First-principles data

r²SCAN+rVV10 run on amorphous HfO2 with 6.7 OH per nm², full inhibitor layer of (dimethylamino)trimethylsilane (bound by SiMe3(NMe2) + H* → SiC3H9* + C2H7N), 1.19 nm² cell, 2.5 molecules per nm² (remark: this method missed its lab check on layers' densities and losses; one patch of a glass that a learned potential made; sensitive to the site) finished: average reaction energy per molecule = -0.93 eV, re-adsorption reaction energy of the least strongly bound molecule = -0.77 eV
optB88-vdW//r²SCAN+rVV10 run on clean ruthenium (0001) surface, full inhibitor layer of pivalic acid (bound by tBuCOOH → C5H9O2* + ½ H2), 1.57 nm² surface unit cell, packing density 3.8 molecules/nm² (remark: r2SCAN+rVV10 missed its lab check on layers' densities and losses) finished: average reaction energy per molecule = -1.50 eV, re-adsorption reaction energy of the least strongly bound molecule = -1.14 eV